Simulation summary

W3Pt11 [Amm2] by r²SCAN (remark: metallic, and in good metals electrons carry most of the heat) -> bulk over shear modulus 3.07, longitudinal sound speed 4.52 km/s, transverse sound speed 2.15 km/s, mean sound speed 2.42 km/s, Debye temperature 291 K, minimum lattice thermal conductivity 0.80 W/(m K)
MgHgO2 [R-3m] by r²SCAN -> bulk over shear modulus 3.64, longitudinal sound speed 4.28 km/s, transverse sound speed 1.92 km/s, mean sound speed 2.17 km/s, Debye temperature 272 K, minimum lattice thermal conductivity 0.80 W/(m K)
Cs7Fe4S8 [Cc] by r2SCAN+rVV10 -> bulk over shear modulus 2.67, longitudinal sound speed 2.89 km/s, transverse sound speed 1.45 km/s, mean sound speed 1.62 km/s, Debye temperature 154 K, minimum lattice thermal conductivity 0.33 W/(m K)
La2MgPd4Sb3 [P-4m2] by r²SCAN (remark: metallic, and in good metals electrons carry most of the heat) -> bulk over shear modulus 3.34, longitudinal sound speed 4.06 km/s, transverse sound speed 1.88 km/s, mean sound speed 2.12 km/s, Debye temperature 224 K, minimum lattice thermal conductivity 0.55 W/(m K)
DMACuCl3 [P-1] by r2SCAN+rVV10 -> bulk over shear modulus 1.91, longitudinal sound speed 3.45 km/s, transverse sound speed 1.92 km/s, mean sound speed 2.13 km/s, Debye temperature 282 K, minimum lattice thermal conductivity 0.80 W/(m K)
PtSiZr [Pnma] by r²SCAN (remark: metallic, and in good metals electrons carry most of the heat) -> bulk over shear modulus 1.81, longitudinal sound speed 5.66 km/s, transverse sound speed 3.19 km/s, mean sound speed 3.55 km/s, Debye temperature 417 K, minimum lattice thermal conductivity 1.0 W/(m K)
B10NiTh2 [Pbam] by r²SCAN (remark: metallic, and in good metals electrons carry most of the heat) -> bulk over shear modulus 1.30, longitudinal sound speed 7.39 km/s, transverse sound speed 4.55 km/s, mean sound speed 5.02 km/s, Debye temperature 691 K, minimum lattice thermal conductivity 2.0 W/(m K)
Ga2Sc8Zn [C2/m] by r²SCAN (remark: metallic, and in good metals electrons carry most of the heat) -> bulk over shear modulus 2.01, longitudinal sound speed 5.27 km/s, transverse sound speed 2.88 km/s, mean sound speed 3.21 km/s, Debye temperature 343 K, minimum lattice thermal conductivity 0.79 W/(m K)